Crystal, System, Theory, Remark, "Integrated IR absorption intensity per cell, polarised along the surface normal [km/mol]"
alpha-cristobalite SiO2 (101) surface carrying 4.9 × 10¹⁴ single silanols/cm², "band of the C-H stretch of CH3 bonded to N (one mode per cell) at the reacting site after the step Hf-O-H* + SiH(NMe2)3 → Hf-O-SiH(NMe2)2* + HNMe2 (earlier: HfCl4 binds at O-H and loses Cl as HCl, then H2O replaces the grafted group's Cl with OH, releasing HCl (three times)), 1.6 nm² cell", r2SCAN+rVV10, not checked against measurements; the product may have lower forms, 1.0